First-principles data

At the DFT (r2SCAN) level, Fe<sub>3</sub>Zn<sub>2</sub> (#139) shows a magnetic moment per atom of 0.00 Bohr magnetons per atom.

According to DFT (r2SCAN), Co<sub>16</sub>InSi<sub>15</sub> (#225) has a magnetic moment per atom of 0.45 Bohr magnetons per atom.

According to DFT (r2SCAN), Ru<sub>4</sub>Ir<sub>5</sub> (#139) has a magnetic moment per atom of 0.00 Bohr magnetons per atom.

According to DFT (r2SCAN), MgInCrO4 (Imma) has a magnetic moment per atom of 0.00 Bohr magnetons per atom.

At the r²SCAN+U+rVV10 level, WMo7Br16Cl8 (Cm) shows a magnetic moment per atom of 0.00 Bohr magnetons per atom.

According to r²SCAN+U, Ba3CdCr4(PO4)8 (P1) (remark: the magnetic order is undecided) has a magnetic moment per atom of 0.17 Bohr magnetons per atom.

At the DFT (r2SCAN) level, Ni<sub>8</sub>Ir (#139) shows a magnetic moment per atom of 0.80 Bohr magnetons per atom.

At the DFT (r2SCAN) level, ThHfNb<sub>2</sub>C<sub>4</sub> (#10) shows a magnetic moment per atom of 0.00 Bohr magnetons per atom.

According to DFT (r2SCAN), Th3CoCd3 (Fd-3m) has a magnetic moment per atom of 0.00 Bohr magnetons per atom.

At the DFT (r2SCAN) level, La<sub>5</sub>Si<sub>3</sub> (#140) shows a magnetic moment per atom of 0.12 Bohr magnetons per atom.

According to r²SCAN+rVV10, Cd2Si2AsP3 (P-4) has a magnetic moment per atom of 0.00 Bohr magnetons per atom.

According to DFT (r2SCAN), ScPd<sub>6</sub>Cu (#225) has a magnetic moment per atom of 0.00 Bohr magnetons per atom.

At the hybrid DFT (HSE06) level, La8Sc7IrO24 (P-1) shows a magnetic moment per atom of 0.00 Bohr magnetons per atom.

According to DFT (r2SCAN), TbNi4As2 (P42/mnm) (remark: 4f moments left out) has a magnetic moment per atom of 0.00 Bohr magnetons per atom.

According to r²SCAN+rVV10, GaGe<sub>6</sub>Te<sub>8</sub> (#148) has a magnetic moment per atom of 0.00 Bohr magnetons per atom.

According to r²SCAN+rVV10, Ba<sub>2</sub>W<sub>3</sub>O<sub>10</sub> (#12) has a magnetic moment per atom of 0.00 Bohr magnetons per atom.

According to DFT (LDA), Hf<sub>15</sub>TaC<sub>8</sub>N<sub>8</sub> (#1) has a magnetic moment per atom of 0.00 Bohr magnetons per atom.

According to r²SCAN+rVV10, YCuIn2 (Cmcm) has a magnetic moment per atom of 0.00 Bohr magnetons per atom.

At the r²SCAN+rVV10 level, enargite-type Cu<sub>3</sub>PSe<sub>4</sub> shows a magnetic moment per atom of 0.00 Bohr magnetons per atom.

At the DFT (r2SCAN) level, Hg<sub>16</sub>Cd<sub>15</sub>AuO<sub>16</sub>Se<sub>16</sub> (#1) (remark: the magnetic order is undecided) shows a magnetic moment per atom of 0.02 Bohr magnetons per atom.

According to DFT (r2SCAN), Hf<sub>3</sub>CBi (#63) has a magnetic moment per atom of 0.00 Bohr magnetons per atom.

At the r²SCAN+rVV10 level, Mg2Ga2Se2S3 (P-3m1) shows a magnetic moment per atom of 0.00 Bohr magnetons per atom.

At the HSE06+D3 level, CuMg<sub>2</sub>GaTe<sub>4</sub> (#121) shows a magnetic moment per atom of 0.00 Bohr magnetons per atom.

According to hybrid DFT (HSE06), La<sub>24</sub>Al<sub>7</sub>SbO<sub>48</sub> (#8) has a magnetic moment per atom of 0.00 Bohr magnetons per atom.

At the r²SCAN+rVV10 level, cubic perovskite SrTaO3 (Pm-3m) shows a magnetic moment per atom of 0.00 Bohr magnetons per atom.

At the r²SCAN+rVV10 level, C<sub>6</sub>H<sub>4</sub>B<sub>2</sub>O<sub>4</sub> (#61) shows a magnetic moment per atom of 0.00 Bohr magnetons per atom.

According to r²SCAN+rVV10, CaMgBi (I4/mmm) has a magnetic moment per atom of 0.00 Bohr magnetons per atom.

According to DFT (r2SCAN), La2Ni4Ge3As (P4mm) has a magnetic moment per atom of 0.00 Bohr magnetons per atom.

At the r²SCAN+rVV10 level, NbBS (R-3m) shows a magnetic moment per atom of 0.00 Bohr magnetons per atom.

At the r²SCAN+rVV10 level, RhSn<sub>2</sub> (#140) shows a magnetic moment per atom of 0.00 Bohr magnetons per atom.

At the DFT (PBEsol) level, Nb2Co3Ge (P63/mmc) shows a magnetic moment per atom of 0.00 Bohr magnetons per atom.

According to DFT (r2SCAN), LaMoGe<sub>3</sub> (#194) has a magnetic moment per atom of 0.00 Bohr magnetons per atom.